DFT results

| formula | symmetry | case | functional | remark | result |
|---|---|---|---|---|---|
| sapphire (Al2O3) | - | point defect Au(Al), overall spin moment 1 μB when the defect charge is +1, 2 μB when it is 0 | HISS | such values missed their lab check | emission width at 0 K (electron capture at charge +1) 0.81 eV; emission width at 0 K (hole capture at charge 0) 0.71 eV |
| hexagonal La2O3 | P-3m1 | C on O's site, net spin 1 μB at charge +1 and 2 μB at charge 0, in a metastable form at charge 0 | HSE06 hybrid DFT | one charge is never the lowest (negative U); the host also self-traps holes; such values missed their lab check | emission width at 0 K (hole capture at charge 0) 0.44 eV |
| beta-Ga2O3 | C2/m | Os on Ga's site, on the Ga site with 6 O neighbours at a mean 2.00 Å, net spin 3 μB at charge +2 and 2 μB at charge +1 | HSE06 hybrid DFT | the host also self-traps holes; such values missed their lab check | emission width at 0 K (hole capture at charge +1) 0.52 eV |
| 4H-SiC | - | N(C)-N(i), at the k site of the C sublattice, magnetization 1 μB (charge state +1) and 0 μB (charge state 0), metastable geometry in charge state 0 | HSE06 hybrid DFT | it has rearranged away from the named sites; such values missed their lab check | emission width at 0 K (electron capture at charge +1) 0.34 eV |
| AlN | - | point defect As(N), overall spin moment 1 μB when the defect charge is +1, 0 μB when it is 0 | HSE06 hybrid DFT | such values missed their lab check | emission width at 0 K (electron capture at charge +1) 0.54 eV |
| InP | - | point defect Ru(In), overall spin moment 0 μB when the defect charge is +1, 1 μB when it is 0 | r2SCAN meta-GGA | such values missed their lab check | emission width at 0 K (electron capture at charge +1) 0.13 eV; emission width at 0 K (hole capture at charge 0) 0.13 eV |
| monoclinic HfO2 | P21/c | interstitial W, net spin 1 μB at charge +3 and 0 μB at charge +2 | HSE06 hybrid DFT | the host also self-traps holes; such values missed their lab check | emission width at 0 K (hole capture at charge +2) 0.47 eV |
| ordered Hf0.5Zr0.5O2 | Pc, No. 7 | point defect C(O), initially on an O site coordinated by 2 Hf + 2 Zr (mean bond 2.19 Å), after trapping an electron on an O site with 2 Hf + 2 Zr (mean bond 2.19 Å), magnetic moment 0 μB for q = +4 and 1 μB for q = +3, q = +3 in its metastable geometry | HSE06 hybrid DFT | it has rearranged away from the named sites; the host also self-traps holes; such values missed their lab check | emission width at 0 K (hole capture at charge +3) 0.48 eV |
| zircon-type ZrSiO4 | - | point defect V(O), overall spin moment 1 μB when the defect charge is +1, 0 μB when it is 0 | r2SCAN meta-GGA | one charge is never the lowest (negative U); such values missed their lab check | emission width at 0 K (electron capture at charge +1) 0.58 eV; emission width at 0 K (hole capture at charge 0) 0.60 eV |
| C | Fd-3m | Pd on C's site, net spin 1 μB at charge +1 and 2 μB at charge 0 | HISS | the spin is unsure; such values missed their lab check | emission width at 0 K (electron capture at charge +1) 0.20 eV; emission width at 0 K (hole capture at charge 0) 0.24 eV |
| cubic Y2O3 | Ia-3 | N on O's site, net spin 1 μB at charge +4 and 2 μB at charge +3, in a metastable form at charge +3 | DD-r2SCAN | it has rearranged away from the named sites; one charge is never the lowest (negative U); the host also self-traps holes; such values missed their lab check | emission width at 0 K (hole capture at charge +3) 0.50 eV |
| β-Si3N4 | - | Mg(Si)-Si(N), N sublattice position coordinated by 3 Si atoms, mean separation 1.73 Å, total spin magnetization 1 μB (charge state 0), 0 μB (charge state -1), metastable state of the 0 defect | r2SCAN meta-GGA | it has rearranged away from the named sites; such values missed their lab check | emission width at 0 K (electron capture at charge 0) 0.49 eV; emission width at 0 K (hole capture at charge -1) 0.51 eV |
| cubic ZnS | - | point defect S(Zn), overall spin moment 0 μB when the defect charge is +2, 1 μB when it is +1 | DD-r2SCAN | the spin is unsure; a lower electronic state was found; such values missed their lab check | emission width at 0 K (electron capture at charge +2) 0.29 eV |
| Si | - | Au(Si)-C(i), overall spin moment 0 μB when the defect charge is -1, 1 μB when it is -2 | r2SCAN meta-GGA | the same atoms are lower as another defect; the spin is unsure; may be a broken-symmetry spin state; one charge would lose its carrier to a band; such values missed their lab check | emission width at 0 K (hole capture at charge -2) 0.09 eV |
| GaN | - | H(i)-N(i), overall spin moment 1 μB when the defect charge is +1, 0 μB when it is 0 | HSE06 hybrid DFT | such values missed their lab check | emission width at 0 K (electron capture at charge +1) 0.41 eV; emission width at 0 K (hole capture at charge 0) 0.49 eV |
| anatase TiO2 | I41/amd | Fe on Ti's site, net spin 5 μB at charge -1 and 4 μB at charge -2 | DD-r2SCAN | the host also self-traps holes; such values missed their lab check | emission width at 0 K (hole capture at charge -2) 0.56 eV |
| GaP | - | point defect As(Ga), overall spin moment 1 μB when the defect charge is +1, 0 μB when it is 0 | HSE06 hybrid DFT | such values missed their lab check | emission width at 0 K (electron capture at charge +1) 0.18 eV; emission width at 0 K (hole capture at charge 0) 0.17 eV |